Computed values

crystal & space group & theory & result & measured \\
\hline
ordered K0.5Li0.5F & #33 & r²SCAN & average volume per atom 14.0 Å³/atom & - \\
Li4Fe3TiO8 & C2/m & r2SCAN+U & calculated min. direct gap 0.81 eV & - \\
K2AgAuF8 & #69 & HSE06 & calculated min. direct gap 3.37 eV & - \\
β-Mg3As2 & #164 & r²SCAN & calculated min. direct gap 1.69 eV & Mg3As2 (cubic, Ia-3): band gap 2.6 eV \\
LaGeI & #129 & r2SCAN+rVV10 & E_f -1.20 eV per atom & - \\
GeClF3 & #36 & HSE06 & calculated min. direct gap 6.47 eV & - \\
FeSi2O5(OH) & #5 & r2SCAN+U & E_f -2.44 eV per atom & - \\
CuCrO(AsO4) & #15 & r²SCAN & calculated min. direct gap 0.83 eV & - \\